Computed values

Compound & Symmetry & System & Functional & Remark & Result \\
\hline
Nb2Ru4TiAl & #123 & 1/1 SL & r²SCAN & doubtful: the average over energy may be far from the value at the Fermi level itself, and can even change the other way & D(E) averaged from about 0.4 eV below to about 0.4 eV above EF 0.646 states/eV per atom \\
KNaCd2Sb2 & #164 & - & BEEF-vdW & - & D(E) averaged from about 0.4 eV below to about 0.4 eV above EF 0.125 states/eV per atom \\
Cu6InSn & #123 & 1/1 SL & r²SCAN & - & D(E) averaged from about 0.4 eV below to about 0.4 eV above EF 0.270 states/eV per atom \\
AlGa & #38 & 1/1 SL & r²SCAN & - & D(E) averaged from about 0.4 eV below to about 0.4 eV above EF 0.367 states/eV per atom \\
TiPtPdAu & #119 & - & r²SCAN & - & D(E) averaged from about 0.4 eV below to about 0.4 eV above EF 0.424 states/eV per atom \\
Sc4Au2ZnAl & #166 & - & r²SCAN & - & D(E) averaged from about 0.4 eV below to about 0.4 eV above EF 0.739 states/eV per atom \\
BaPt2BiSb & #11 & - & LDA & - & D(E) averaged from about 0.4 eV below to about 0.4 eV above EF 0.527 states/eV per atom \\
Ta2NiRh & #25 & 1/1 SL & AM05 & - & D(E) averaged from about 0.4 eV below to about 0.4 eV above EF 0.948 states/eV per atom \\
ZrPt & Cmcm & - & r²SCAN & - & D(E) averaged from about 0.4 eV below to about 0.4 eV above EF 0.455 states/eV per atom \\
ScNi4Zn & #216 & - & AM05 & - & D(E) averaged from about 0.4 eV below to about 0.4 eV above EF 0.773 states/eV per atom \\
Hf2Sn2S2Se5Te & #156 & 2/2 SL & rev-vdW-DF2 & - & D(E) averaged from about 0.4 eV below to about 0.4 eV above EF 0.150 states/eV per atom \\
NbCo2 & #227 & - & MS1 & - & D(E) averaged from about 0.4 eV below to about 0.4 eV above EF 1.317 states/eV per atom \\
MoRuSi & P-6m2 & - & HSE & - & D(E) averaged from about 0.4 eV below to about 0.4 eV above EF 0.316 states/eV per atom \\
YPtGe2 & #63 & - & r²SCAN & - & D(E) averaged from about 0.4 eV below to about 0.4 eV above EF 0.302 states/eV per atom \\
Sc4Fe4Si3Ge & #6 & - & r²SCAN+rVV10 & doubtful: a missing or small moment may come from starting with too little spin, or none & D(E) averaged from about 0.4 eV below to about 0.4 eV above EF 0.972 states/eV per atom \\
MgNb2C & R-3m & - & r²SCAN+SOC & - & D(E) averaged from about 0.4 eV below to about 0.4 eV above EF 0.544 states/eV per atom \\
MgCdCo2Ni2In2 & #115 & 1/1 SL & HISS & - & D(E) averaged from about 0.4 eV below to about 0.4 eV above EF 0.262 states/eV per atom; spin polarization around the Fermi energy -4.93 %; maximum atom-resolved spin moment 1.871 Bohr magnetons \\
AuIn2Sn2Sb & #10 & 1/1 SL & r²SCAN & - & D(E) averaged from about 0.4 eV below to about 0.4 eV above EF 0.389 states/eV per atom \\
Pt6AgAu & P4/mmm & 2 + 2 superlattice & GGA-PBEsol & - & D(E) averaged from about 0.4 eV below to about 0.4 eV above EF 0.975 states/eV per atom \\
CsKRuI6 & R-3m & 2 + 2 superlattice & GGA-PBEsol & - & D(E) averaged from about 0.4 eV below to about 0.4 eV above EF 0.832 states/eV per atom; spin polarization around the Fermi energy -39.60 %; maximum atom-resolved spin moment 1.212 Bohr magnetons \\
Hf2CSe & R3m & - & r²SCAN & - & D(E) averaged from about 0.4 eV below to about 0.4 eV above EF 0.141 states/eV per atom \\
BaMg3Ag2 & P6/mmm & - & GGA-PBEsol & - & D(E) averaged from about 0.4 eV below to about 0.4 eV above EF 0.573 states/eV per atom \\
WC-type ruthenium monoboride & - & - & MS-PBEl & - & D(E) averaged from about 0.4 eV below to about 0.4 eV above EF 0.273 states/eV per atom \\
CrCo2Ru & I-4m2 & - & LDA & - & D(E) averaged from about 0.4 eV below to about 0.4 eV above EF 1.401 states/eV per atom \\
Ir3PtNi2 & #156 & - & r²SCAN & - & D(E) averaged from about 0.4 eV below to about 0.4 eV above EF 1.092 states/eV per atom; spin polarization around the Fermi energy -18.05 %; maximum atom-resolved spin moment 0.985 Bohr magnetons \\
CaIrPtSiGe & #11 & 2/2 SL & GGA-PBEsol & - & D(E) averaged from about 0.4 eV below to about 0.4 eV above EF 0.360 states/eV per atom \\
BaNiPdGa & #11 & 2/2 SL & GGA-PBEsol & - & D(E) averaged from about 0.4 eV below to about 0.4 eV above EF 0.560 states/eV per atom \\
MoAl5 & #182 & - & HSE & - & D(E) averaged from about 0.4 eV below to about 0.4 eV above EF 0.150 states/eV per atom \\
NbPd2 & #71 & - & WC & - & D(E) averaged from about 0.4 eV below to about 0.4 eV above EF 0.629 states/eV per atom \\
YGa2 & #227 & - & GGA-PBEsol & - & D(E) averaged from about 0.4 eV below to about 0.4 eV above EF 0.447 states/eV per atom \\
V4MoWMnFe & Pmm2 & 1 + 1 superlattice & HSE & - & D(E) averaged from about 0.4 eV below to about 0.4 eV above EF 0.371 states/eV per atom \\
Ba2Ca2Mg3Cd & #35 & 2/2 SL & r²SCAN+SOC & - & D(E) averaged from about 0.4 eV below to about 0.4 eV above EF 0.845 states/eV per atom \\